DFT results

## orthorhombic-I HfO2 (space group Pbca), Ta on Hf's site
HSE06 results
emission FWHM at 300 K for hole capture in charge state 0: 0.65 eV

## Ga2 Ge1 N4 Zn1 (space group No. 121), Al on the Zn site, equilibrated with the crystal's decomposition phases
r2SCAN with HSE06 band edges results
defect formation energy E^f for a mid-gap Fermi level: -0.20 eV

## magnetite (Fe3O4), (100) face, Fe-terminated, with Fe2O4 beneath and, on the other side, Fe2O4-terminated, with Fe beneath
r2SCAN results
γ_avg: 1.24 J/m^2
half the trace of the mean surface stress tensor (tensile positive): -0.2 N/m

## Cu3 P1 S1 Se3 (space group No. 8), H at an interstitial site, at the allowed chemical potentials that minimize its formation energy
r2SCAN with HSE06 band edges results
defect formation energy E^f for a mid-gap Fermi level: 1.64 eV

## sillimanite (Al2SiO5), Cl on the O site, Wyckoff 4c, x = 0.0, y = 0.25, z = 0.52
r2SCAN with HSE06 band edges results
transition level (−1/+1) above Ev: 5.42 eV
transition level (−1/+1) below Ec: 1.65 eV

## monoclinic Ba2TiO4, native Ba interstitial
r2SCAN with HSE06 band edges results
remark: further charges may be stable
double donor level (+1/+2) above Ev: 4.20 eV
double donor level (+1/+2) below Ec: 1.53 eV

## NdCuS2 (space group P21/c), S vacancy, site 4e at 0.41 0.12 0.72
r2SCAN with HSE06 band edges results
E_ZPL (hole capture, initial charge +1): 1.19 eV
reorganization energy for hole capture by the q = +1 defect: 0.48 eV
⟨ħω⟩ (h⁺ capture, initial q = +1): 20 meV
lower-bound Huang-Rhys factor for capture of a hole by the defect with charge +1: 24.5
classical hole capture barrier (q = +1): 0.26 eV
emission peak energy for radiative hole capture in charge state +1: 0.71 eV

## Ni2Te3 (space group R-3m)
r2SCAN+rVV10 results
energy per unit area required to peel a layer from the bulk: 38.6 meV/Å²
exfoliation energy E_exf: 95 meV per atom
exfoliation energy of the unrelaxed monolayer: 46.4 meV/Å²
monolayer density of states at the Fermi level: 0.73 per eV per atom
Φ_monolayer: 5.12 eV

## alpha-quartz GeO2 (space group No. 152), O vacancy defect neighboring Si on the Ge site
r2SCAN results
E_bind (Si_{Ge}⁰ + Vac_{O}⁰ ⇌ (Si_{Ge}–Vac_{O})⁰, positive = bound): -1.04 eV

## Cu2 S1 Te2 Zr1 (space group No. 12), (20-1) face, TeS-terminated, with Zr beneath
r2SCAN results
vertical relaxation of surface sulfur (negative towards the centre of the slab): -0.07 Å
vertical relaxation of surface tellurium (negative towards the centre of the slab): 0.05 Å

## La1 Mn1 Si2 (space group No. 63), (150) face, Mn-terminated, with Si beneath
r2SCAN results
surface energy per unit area: 1.0 J/m^2

## Ga4Sb3As (space group P-43m), (110) surface, ending in Ga2SbAs over Ga2Sb2, from the bulk band edges
HSE06 results
E_vac − E_VBM: 4.8 eV